Calculations on the 121Sb Mössbauer spectrum of C1b MnNiSb with r2SCAN meta-GGA yield an antimony isomer shift referenced to InSb of 1.97 mm/s and an electric quadrupole interaction parameter eQV_zz for antimony of 0.00 mm/s. Calculations on USnSe3 in P21/m with r2SCAN+rVV10 yield a mean Bader atomic volume of uranium of 20.2 Å3, a mean Bader atomic volume of tin of 27.3 Å3 and a mean Bader atomic volume of selenium of 28.8 Å3. Calculations on cubic SrPd₃O₄ in Pm3̄n with r2SCAN meta-GGA yield an interband contribution to ε2 at 3 eV of 8.0 and an interband contribution to ε2 at 5 eV of 5.3. With r2SCAN meta-GGA, we obtain for cubic Hf₃ZrBN₃ in Pm3̄m an intensity reflection coefficient at 450 nm of 35 %, an intensity reflection coefficient at 550 nm of 46 %, an intensity reflection coefficient at 633 nm of 54 % and an intensity reflection coefficient at 650 nm of 53 %. With r2SCAN+rVV10, we obtain for K6PtAs2 in R-3m a mean Bader atomic volume of potassium of 23.8 Å3, a mean Bader atomic volume of platinum of 37.9 Å3 and a mean Bader atomic volume of arsenic of 48.7 Å3. With r2SCAN+rVV10, we obtain for tetragonal KIn(C₂O₄)₂·4H₂O in I4₁/a a conduction-band effective mass parallel to the ab plane of 7.0 m_0 and an electron effective mass along c of 44 m_0. With r2SCAN meta-GGA, we obtain for CaPtInSn in Cmc21 a mean Bader atomic volume of calcium of 14.2 Å3, a mean Bader atomic volume of platinum of 27.4 Å3, a mean Bader atomic volume of indium of 23.3 Å3 and a mean Bader atomic volume of tin of 25.6 Å3. Calculations on orthorhombic Sr₃AuSi₂ in Pnma with r2SCAN meta-GGA yield a mean net atomic charge of Sr from Bader analysis of 1.34 e, a mean net atomic charge of Au from Bader analysis of -1.30 e and a mean net atomic charge of Si from Bader analysis of -1.36 e. With HSE06 hybrid DFT, we obtain for Ga4NbO8 in C2/m a calculated minimum direct band gap of 1.79 eV. With r2SCAN+U, we obtain for monoclinic MgMn₃TiO₈ in C2/m a pressure coefficient of the band gap dE_g/dP of -64.4 meV/GPa, a calculated V(dE_g/dV) of 6.00 eV, a calculated dE_g^dir/d ln V of 6.05 eV, a normalized volume derivative of the magnetic moment, (V/M)(dM/dV) of 0.26 and a bulk modulus (K) of 93.2 GPa. Calculations on triclinic In₂Ga₃Sn₂ in P1̄ with r2SCAN meta-GGA yield a hyperbolic window width of 0.00 eV and an average interband dielectric loss factor ε″ over the 800–2500 nm band of 85. Calculations on C18H12ClN2O2Rh in P-1 with r2SCAN+rVV10 yield an energy separation between the two highest valence bands of 0.11 eV. Calculations on trigonal LaMgAu₂Al₂ in P3̄m1 with r2SCAN meta-GGA yield a colour parameter L* of 75, a CIELAB a* of -2, a color parameter b* of -1 and a C* of 2. With r2SCAN meta-GGA, we obtain for monoclinic Ni₃RuSi₄ in Pm an occupation n_3d per Ni atom of 8.9, a nickel 3d band centre (filled states only, Fermi level at zero) of -2.85 eV, an occupation n_4d per Ru atom of 7.6, a ruthenium 4d band centre (filled states only, Fermi level at zero) of -3.39 eV, an occupation n_3p per Si atom of 2.8 and a silicon 3p band centre (filled states only, Fermi level at zero) of -4.68 eV. With HSE06 hybrid DFT, we obtain for triclinic SeF in P1 a calculated bandgap energy of 2.57 eV. Calculations on tetragonal MnGaAlSe₄ in I4̄ with r2SCAN+rVV10 yield a mean net atomic charge of Mn from Bader analysis of 1.13 e, a mean net atomic charge of Ga from Bader analysis of 1.08 e, a mean net atomic charge of Al from Bader analysis of 2.22 e and a mean net atomic charge of Se from Bader analysis of -1.11 e. With r2SCAN meta-GGA, we obtain for cubic SrLaAgIn in F4̄3m a nearest-neighbour La–Ag distance of 3.41 Å, a nearest-neighbour Sr–Ag distance of 3.41 Å and a nearest-neighbour Sr–In distance of 3.41 Å. Calculations on tetragonal Sr₂PdAg₃Ga₄ in P4̄m2 with r2SCAN meta-GGA yield an enthalpy of formation of -0.41 eV/atom. Calculations on monoclinic Pr₃RuI₃ in P2₁/m with r2SCAN+rVV10 yield a G of 15.8 GPa, a modulus of elasticity in tension of 39.6 GPa, a Poisson's ratio ν of 0.25, a ρ_calc of 6.10 g cm⁻³, a bulk modulus (K) of 26.3 GPa and an AU of 0.36. Calculations on tetragonal K₄Ru₂OBr₁₀ in I4/mmm with r2SCAN+rVV10 yield an enthalpy of formation of -1.23 eV/atom. Calculations on orthorhombic CuAu₅In₂ in Pbam with r2SCAN meta-GGA yield an occupation n_5p per In atom of 2.4 and an indium 5p band centre (filled states only, Fermi level at zero) of -4.30 eV. With r2SCAN+rVV10, we obtain for monoclinic C₁₀H₁₂Cl₂CuO₆ in C2/c a magnitude of the Cl quadrupole coupling constant of 72.5 MHz and a highest pure quadrupole resonance frequency of chlorine of 36.3 MHz. Calculations on triclinic C₁₈H₂₆Lu₂N₂O₂₀ in P1̄ with r2SCAN+rVV10 yield an occupation n_2p per N atom of 3.6, a centre of gravity of the occupied N 2p states with respect to the top of the valence band of -3.52 eV, an occupation n_1s per H atom of 0.5, a centre of gravity of the occupied H 1s states with respect to the top of the valence band of -5.72 eV, an occupation n_5d per Lu atom of 1.1 and a centre of gravity of the occupied Lu 5d states with respect to the top of the valence band of -3.40 eV. With r2SCAN meta-GGA, we obtain for Ca2RhPd in P4/mmm an absorption cross section per unit volume of a small sphere in water from 400 to 700 nm of 36 μm²/μm³ and an absorption cross section per unit volume of a small sphere in water from 700 to 1350 nm of 5.2 μm²/μm³. With r2SCAN meta-GGA, we obtain for Nb3Ru4Ge in R-3m a nearest-neighbour Ru–Ge distance of 2.59 Å and a nearest-neighbour Nb–Ru distance of 2.63 Å. With r2SCAN meta-GGA, we obtain for CaIr2GaP in P4/nmm a calculated band gap with SOC of 0.00 eV. Calculations on cubic La₄IrZn in F4̄3m with r2SCAN meta-GGA yield an electric field gradient (EFG) Vzz at zinc nuclei of 0.23 ×10²¹ V/m², an electric field gradient asymmetry η at the zinc nucleus of 0.00, a magnitude of the Zn quadrupole coupling constant of 0.671 MHz and a highest pure quadrupole resonance frequency of zinc of 0.201 MHz. Calculations on La2Ga4Al3 in Cmce with r2SCAN meta-GGA yield a B0 of 73 GPa. Calculations on monoclinic Ti₆TaMo₂ in C2/m with r2SCAN meta-GGA (remark: metallic, and in good metals electrons carry most of the heat) yield a ratio of bulk to shear moduli (K/G) of 2.46, a longitudinal sound velocity vL of 5.50 km s⁻¹, a transverse wave speed cT of 2.83 km s⁻¹, a mean acoustic wave velocity of 3.17 km s⁻¹, a Debye temp. of 368 K and a minimal lattice thermal conductivity (k_min) of 0.95 W m⁻¹ K⁻¹. Calculations on tetragonal Li₂AcInO₄ in I4̄2m with r2SCAN meta-GGA yield an electron density-of-states effective mass of 0.41 m_0, a conduction band effective density of states Nc at room temperature of 6.7e+18 per cm³, a spacing of the two lowest CBs of 1.90 eV, a hole effective mass of 3.8 m_0, a density-of-states mass md* for holes of 7.9 m_0 and an effective density of states at the valence band edge at room temperature of 5.6e+20 per cm³. With HSE06 hybrid DFT, we obtain for triclinic Gd₂Te₄SO₁₄ in P1̄ a calculated bandgap energy of 4.88 eV. Calculations on monoclinic FeNbTe₂ in P2₁/c with r2SCAN+rVV10 yield an electric field gradient (EFG) Vzz at iron nuclei of 4.98 ×10²¹ V/m², an electric field gradient asymmetry η at the iron nucleus of 0.17, an electric field gradient (EFG) Vzz at niobium nuclei of 7.76 ×10²¹ V/m², an electric field gradient asymmetry η at the niobium nucleus of 0.69, a magnitude of the Nb quadrupole coupling constant of 60.0 MHz and a highest pure quadrupole resonance frequency of niobium of 9.60 MHz.